Calculated properties

Within G0W0@ωB97X-D3(BJ)//ωB97X-D3(BJ), gaseous SbH2(SH) (name: dihydrido(sulfanyl)antimony) (remark: not checked against measurements) is found to have a binding energy of the occupied level numbered 2 from the HOMO, degenerate sets counted once of 9.7 eV, a binding energy of the occupied level numbered 3 from the HOMO, degenerate sets counted once of 11.9 eV, a binding energy of the occupied level numbered 4 from the HOMO, degenerate sets counted once of 12.6 eV, a binding energy of the occupied level numbered 5 from the HOMO, degenerate sets counted once of 13.9 eV, a binding energy of the occupied level numbered 6 from the HOMO, degenerate sets counted once of 18.3 eV and a binding energy of the occupied level numbered 7 from the HOMO, degenerate sets counted once of 22.6 eV. Within harmonic transition-state theory on r2SCAN+rVV10//rev-vdW-DF2, Ni(iPr-amd)2(ads) → Ni(CH3CH(CH3)NC(CH3)NC(CH3)CH3)(iPr-amd)(ads) + H(ads) on CH3CH(CH2)CH3-precovered (1.8 per nm²) Al/Ni-terminated NiAl(110) (1.64 nm² cell, iPr-amd: N,N'-diisopropylacetamidinate) (remark: the same calculation in rev-vdW-DF2 missed its lab check on clean surfaces' barriers; any barrier to entering the layer is left out; may be too fast, as any rise to the separated fragments isn't counted) is found to have a log₁₀ of the reaction probability per gas-surface collision at 300 °C, without blocking by the layer of -3.7. Interstitial Ag in GaAl7N8 [Cm] (an ordered alloy) was studied in r2SCAN with HSE06 band edges (remark: a lower state may be missing; an unsure finite-size correction), where its zero-phonon line for electron capture in charge state +2 equals 4.57 eV, its E_rel (e⁻ capture at q = +2) equals 0.56 eV, its mean phonon energy ħω for electron capture at q = +2 equals 69 meV, its lower-bound Huang-Rhys factor for capture of an electron by the defect with charge +2 equals 8.1, its configuration-coordinate crossing-point barrier for electron capture by the +2 charge state equals 7.15 eV and its emission linewidth at room temperature for electron capture by the +2 charge state equals 0.50 eV. Within r²SCAN, N on C's site next to a vacancy of Si in 3C-SiC [F-43m] (in its lowest form at each charge) (remark: the spin is unsure; not checked against measurements) is found to have a defect relaxation volume in charge state +1 at EF = E_VBM of 0.5 Å3, an Ω_rel for q = +1 with EF at the conduction-band minimum of 0.0 Å3, a biaxial strain coefficient of the defect formation energy ((001) plane, tensile positive), lowest value over all orientations, charge state +1, Fermi energy at the valence-band edge of -11 meV/%, an upper bound over defect orientations of the formation energy change per unit tensile biaxial strain in the (001) plane, charge +1, Fermi level at VBM of -8 meV/%, a strain sensitivity of the defect formation energy under [110] uniaxial tensile stress, signed minimum over orientations (q = +1, Fermi level at VBM) of -45 meV/% and a formation energy change per unit tensile strain under [110] uniaxial stress, highest value over orientations, q = +1, EF at the valence band maximum of 37 meV/%. Within harmonic transition-state theory on r2SCAN+rVV10//rev-vdW-DF2, the elementary step N(CH3)2* → CH3NCH2* + H* on the Si termination of Mo3Si(110) at 14.8 nm⁻² N precoverage (slab cell with a surface area of 1.35 nm²) (remark: the same calculation in rev-vdW-DF2 missed its lab check on clean surfaces' barriers; the surface itself rearranges; the layer rearranges into a lower form than its reference; the layer has a lower arrangement that the search missed; counts from the reactant's rearranged layer; may include a further rebuilding of the surface) is found to have a decadic logarithm of the forward rate coefficient in s⁻¹ at 200 °C of 0.6, a decadic logarithm of the forward rate coefficient in s⁻¹ at 300 °C of 2.7 and a decadic logarithm of the forward rate coefficient in s⁻¹ at 400 °C of 4.2. The reaction Si-O + H2 → Si-H + H-O of one molecule with one Si-O bond in amorphous-phase MgSiO3 (attack on Si with 4 O ligands, at one bond of length 1.56 Å selected for a low TS, leaving O attached to 1 Si and 1 Mg at 144° relative to the bond) was studied in rev-vdW-DF2 on r2SCAN+rVV10 geometries (remark: barely checked against measurements; a learned potential made the glass; probably about 0.2 eV too low, to judge by coupled cluster on molecules; the search is unsure in glasses with a metal; the attacked bond doesn't fully break), where its energy of the transition state with respect to the separated reactants (free molecule and glass) equals 1.63 eV. Si solute in hafnium(IV) carbide [Fm-3m] (element-rich limits at μi = μi(pure element) or where a vacancy formation energy reaches zero, other compounds neglected) was studied in optB86b-vdW on r2SCAN geometries (remark: the same calculation in r2SCAN missed its lab check), where its Q (V_C mechanism, equilibrium, Hf-rich, from the most stable site) equals 2.97 eV and its equilibrium activation energy Q for diffusion via C vacancies in the C-rich limit, measured from its lowest-energy site equals 4.39 eV. the elementary step Si3H8* → SiH3SiH2SiH2* + H* on the Si-precovered (15.8 per nm²) Si-terminated PtSi(011) surface, axes b < a < c (slab cell with a surface area of 1.58 nm²) was studied in r2SCAN+rVV10//rev-vdW-DF2 (remark: not checked against measurements; the surface itself rearranges; the layer rearranges into a lower form than its reference; an adsorbed state may be short-lived; the search may have missed a lower arrangement of the layer), where its ΔrE for separately adsorbed species equals -1.32 eV. An O atom (bonded to 1 Ga and 3 Zn; 3.93 Å from the defect) at an O vacancy with one H 2.8 Å away (charge -1; as H on metal; the missing O was bonded to 3 Ga; the metals nearest to the vacant site are Ga at 1.5 Å, Ga at 1.6 Å, Ga at 2.5 Å, Zn at 3.3 Å and Zn at 3.7 Å) in amorphous Ga-Zn oxide (Ga:Zn = 1:2) was studied in r²SCAN (remark: such values missed their lab check; a learned potential made the glass; metals trap two of the electrons, and in HSE06 such forms are almost never as stable as charge +1), where its ¹⁷O quadrupole coupling C_Q (eQV_zz/h) equals -2.41 MHz and its electric-field-gradient (EFG) asymmetry η equals 0.56. Within rev-vdW-DF2, the elementary step NH3* → NH2* + H* on the Al/Cu-terminated η2-CuAl(001) surface, with cell axes ordered b < c < a (remark: this method missed its lab check) is found to have a barrier height from the adsorbed reactant to the transition state of 0.95 eV and an ETS relative to the gas-phase reactant of -0.17 eV. Within HSE, Mg on Hf's site next to Sn on Hf's site in monoclinic HfO2 [P21/c] (in its lowest form at each charge) (remark: not checked against measurements) is found to have a formation energy relative to the unstrained crystal at -1.5% hydrostatic volume strain, charge -2, Fermi energy at the valence band edge of 54 meV, a formation energy relative to the unstrained crystal at +1.5% hydrostatic volume strain, charge -2, Fermi energy at the valence band edge of -32 meV, a strain-induced shift in formation energy under -2% in-plane biaxial strain on (001), q = -2, EF = E_VBM of 57 meV, a strain-induced shift in formation energy under +2% in-plane biaxial strain on (001), q = -2, EF = E_VBM of -45 meV, a change in defect formation energy at -1% strain under uniaxial stress along [100], charge state -2, Fermi level at the VBM of 85 meV and a change in defect formation energy at +1% strain under uniaxial stress along [100], charge state -2, Fermi level at the VBM of -85 meV. Within HSE, a defect pair of sulfur-site oxygen and molybdenum-site titanium in molybdenite (moly disulfide) [P6_3/mmc] (2H polytype, at the measured lattice, charge 0, Cs symmetry, local vibrational mode: the 2nd highest of 4) (remark: may lie within the host's longitudinal optical band) is found to have a harmonic vibrational wavenumber of 496 cm⁻¹. Aluminum-site potassium in wurtzite aluminium nitride [P6_3mc] (total magnetization (μB): 0 for q = +2, 1 for q = +1) was studied in DD-r2SCAN (remark: the spin is unsure; may be a broken-symmetry spin state; such barriers missed their lab check, and real ones can be far lower), where its height of the crossing point above the initial-state minimum in the configuration coordinate diagram, hole capture at q = +1 equals 0.04 eV and its Marcus barrier height for hole trapping at the defect with charge +1 equals 0.03 eV. gaseous Sn(CH3)2Cl2 was studied in ωB97X-D3(BJ), where its dipole moment μ equals 3.88 D. Within transition-state theory on RPBE with r2SCAN+rVV10's prefactor, one adsorbed B atom on an Au(111) substrate (remark: the same calculation in r2SCAN+rVV10 missed its lab check on barriers) is found to have a Γ_hop per path in the easiest direction at 25 °C of 6.5e+11 s⁻¹. Within HSE06 on r2SCAN geometries, an O atom (bonded to 3 In; 3.16 Å from the defect) at interstitial H (charge +1; as a hydroxyl; nearest metals In at 2.6 Å, In at 2.8 Å, In at 2.9 Å, In at 2.9 Å and In at 3.1 Å) in indium zinc oxide (amorphous, 5 In per 1 Zn) (remark: such values missed their lab check; a learned potential made the glass) is found to have a ¹⁷O quadrupole coupling C_Q (eQV_zz/h) of 5.66 MHz. Within HSE06 on r2SCAN+rVV10 geometries, a bilayer of GaSe-type Ga2SSe (S-Ga-Ga-Se from the bottom) on GaS in AbbA BccB stacking (site order bottom to top, uppercase = anion, coherently strained layers) (remark: not checked against measurements) is found to have a calculated bandgap energy of 2.76 eV. Within r2SCAN+rVV10, the band of the C-H stretch of CH2 bonded to C and N (the higher in wavenumber of 2 such; one mode per cell) at the reacting site after the step Ge-H* + Hf(NEtMe)4 → Ge-Hf(NEtMe)3* + HNEtMe on Ge(100)-(2×1), with one H on each dimer atom (1.3 nm² cell) (remark: not checked against measurements; the product may have lower forms) is found to have an IR intensity per cell with the field normal to the surface of 0.0 km/mol. Aluminum-site molybdenum in ordered AlSb0.125As0.875 [F-43m] (ordered alloy, 16e site, 3 As + 1 Sb neighbours at a mean 2.49 Å) was studied in r²SCAN, where its Q_Bader(Mo), q = +1 equals 0.85 e and its Q_Bader(Mo), q = 0 equals 0.78 e. Within PBEsol ΔSCF on r2SCAN+rVV10 geometries, a surface Mo atom (bonded to O and 10 Mo, and to N of the adsorbate; 1.0 Å below the adsorbate-free surface's top heavy atom) beside reacted Hf(NEt2)4 (split into C12H30HfN3 (on O) and C4H10N (on Mo)) on O(2×1)/Mo(110) with threefold-hollow adsorption at θ_O = 0.5 (surface concentration Γ = 0.55 nm⁻²) (remark: its lab check passed, but had no case like this; other products may be lower) is found to have an EB(Mo 3d5/2) (EF = 0, calibrated to one experimental line) of 228.10 eV and a XPS chemical shift of Mo 3d5/2 from the substrate component of 0.21 eV. Within r²SCAN, an O atom (bonded to 3 Ga; 3.12 Å from the defect) at an O vacancy (charge 0; the missing O was bonded to 3 Ga; nearest metals Ga at 1.5 Å, Ga at 1.6 Å, Ga at 2.1 Å, Ga at 3.2 Å and Ga at 3.4 Å) in amorphous Ga2O3 (remark: such values missed their lab check; a learned potential made the glass) is found to have a ¹⁷O quadrupole coupling C_Q (eQV_zz/h) of 5.06 MHz and an electric-field-gradient (EFG) asymmetry η of 0.39. A Cl atom (bonded to C of the surface) of reacted AlCl3 (split into AlCl2 (on O) and CH3Cl (with CH3 from the slab, with no bond to the surface)) on (101) face of alpha-cristobalite (SiO2) bearing 4.9 OCH3 groups per square nanometer (surface concentration Γ = 0.61 nm⁻²) was studied in r2SCAN+rVV10 (remark: other products may be lower), where its length of the Cl-C bond to the substrate equals 1.79 Å and its height h above the top non-H atom of the adsorbate-free slab equals 0.6 Å. Within r2SCAN+rVV10, a 4-atom Re cluster on bare C54-TiSi2(001) (lowest flat-lying form) (remark: the thin slab distorts; the surface is metastable, as it has a lower form) is found to have a shortest Re-Re distance in the cluster of 2.43 Å, a closest contact with a surface Si atom of 2.37 Å, a Bader net charge on the supported cluster (positive = electron-deficient) of -2.29 e, a Hirshfeld-partitioned net spin moment on the supported cluster of 0.0 Bohr magnetons and an E_adh (vs. isolated cluster at its as-adsorbed geometry, positive if bound) of 15.64 eV. Within harmonic transition-state theory on r2SCAN+rVV10//rev-vdW-DF2, the reaction Al(dmap)I* → Al(dmap)* + I* on Al-terminated Ni2Al3(10-11) (dmap: 1-dimethylamino-2-propoxide) (remark: the same calculation in rev-vdW-DF2 missed its lab check on barriers) is found to have a decadic logarithm of the forward rate coefficient in s⁻¹ at 200 °C of 9.5, a decadic logarithm of the forward rate coefficient in s⁻¹ at 300 °C of 10.1, a decadic logarithm of the forward rate coefficient in s⁻¹ at 400 °C of 10.5 and a common logarithm of the rate constant of the back reaction in s⁻¹ per site, at 300 °C and unit coverages of 9.0.